[r2SCAN+rVV10] C6H4AgN5 in P-1: calculated minimum direct band gap = 2.94 eV
[HSE] Ba5Bi2O11 in C2, no. 5: calculated minimum direct band gap = 2.66 eV, calculated E_gap with SO coupling = 2.70 eV, calculated minimum vertical band gap in the presence of SOC = 2.70 eV
[HSE] InCeSe2 in R-3m, no. 166: calculated minimum direct band gap = 1.66 eV
[HSE] TlPuO3 in Fd-3m: calculated minimum direct band gap = 1.59 eV
[HSE] In2NiLi3O6 in C2/m, no. 12: calculated minimum direct band gap = 2.21 eV
[r2SCAN+rVV10] C13H12O3 in P21: calculated minimum direct band gap = 3.02 eV
[HSE] C12H6F4 in P-1, no. 2: calculated minimum direct band gap = 3.57 eV, calculated E_gap with SO coupling = 3.55 eV
[r2SCAN+rVV10] AmNaFr2Br6 in Fm-3m, no. 225: calculated minimum direct band gap = 0.54 eV, calculated E_gap with SO coupling = 0.37 eV
[r2SCAN+rVV10] Mg2Fr2Te3 in C2/m, no. 12: calculated minimum direct band gap = 2.00 eV, calculated E_gap with SO coupling = 1.87 eV, calculated minimum vertical band gap in the presence of SOC = 1.90 eV
[HSE] CuPrSe2 in P21/c, no. 14 (remark: 4f levels left out): calculated minimum direct band gap = 1.60 eV
[HSE] YAcFe2O6 in Cm: calculated minimum direct band gap = 3.61 eV, calculated E_gap with SO coupling = 3.59 eV
[HSE] LiNaTeS3 in P21/m, no. 11: calculated minimum direct band gap = 1.80 eV, calculated E_gap with SO coupling = 1.37 eV, calculated minimum vertical band gap in the presence of SOC = 1.73 eV
[HSE] PtMn2O6 in P321, no. 150: calculated minimum direct band gap = 1.75 eV, calculated E_gap with SO coupling = 1.68 eV
[HSE] AmYbRa2O6 in Fm-3m, no. 225: calculated minimum direct band gap = 3.08 eV
[HSE] SrHgNpI6 in P312: calculated minimum direct band gap = 0.70 eV
[r2SCAN+rVV10] C17H19MnO2 in P-1, no. 2: calculated minimum direct band gap = 2.79 eV
[HSE] Rh2VYSb2 in Pmn21, no. 31: calculated minimum direct band gap = 1.30 eV, calculated E_gap with SO coupling = 0.96 eV, calculated minimum vertical band gap in the presence of SOC = 1.29 eV
[HSE] TcTlKBr6 in P-31c, no. 163: calculated minimum direct band gap = 2.28 eV
[HSE] Np2TlF8 in C2/m, no. 12: calculated minimum direct band gap = 0.35 eV
[HSE] Bi4Pd4Zr3 in I-42m, no. 121: calculated minimum direct band gap = 1.24 eV, calculated E_gap with SO coupling = 0.54 eV, calculated minimum vertical band gap in the presence of SOC = 1.10 eV
[r2SCAN+rVV10] BiCa4SbO in I4mm, no. 107: calculated minimum direct band gap = 1.48 eV, calculated E_gap with SO coupling = 0.82 eV
[r2SCAN+rVV10] C30H40N2O2S4 in P-1, no. 2: calculated minimum direct band gap = 1.16 eV
[HSE] YZrSbO6 in P-31c: calculated minimum direct band gap = 5.45 eV, calculated E_gap with SO coupling = 5.45 eV, calculated minimum vertical band gap in the presence of SOC = 5.45 eV
[HSE] NpLi3Br8 in C2/m, no. 12: calculated minimum direct band gap = 0.97 eV
[HSE] LaIClF in R3m, no. 160: calculated minimum direct band gap = 4.16 eV, calculated E_gap with SO coupling = 3.76 eV, calculated minimum vertical band gap in the presence of SOC = 3.80 eV
[r2SCAN+U] Cu2Ru3O8 in C2/m: calculated minimum direct band gap = 0.25 eV
[HSE] Ga10Si2O19 in Cmc21: calculated minimum direct band gap = 4.19 eV, calculated E_gap with SO coupling = 4.15 eV
[HSE] C6H11I3N2 in P-1, no. 2: calculated minimum direct band gap = 2.29 eV, calculated E_gap with SO coupling = 2.07 eV, calculated minimum vertical band gap in the presence of SOC = 2.09 eV
[HSE] Rb2CoTiS4 in Fddd: calculated minimum direct band gap = 2.83 eV
[HSE] C7H16N2O4 in P21, no. 4: calculated minimum direct band gap = 6.40 eV, calculated E_gap with SO coupling = 6.40 eV
[HSE] SnPbLi4O6 in C2, no. 5: calculated minimum direct band gap = 3.84 eV, calculated E_gap with SO coupling = 3.67 eV, calculated minimum vertical band gap in the presence of SOC = 3.85 eV
[HSE] C11H14N2O4 in P-1: calculated minimum direct band gap = 2.80 eV, calculated E_gap with SO coupling = 2.78 eV